{"formula": "Mo2O8TaTi", "sg": "Pmm2", "xc": "r2SCAN+rVV10", "formation energy [eV per atom]": -2.3}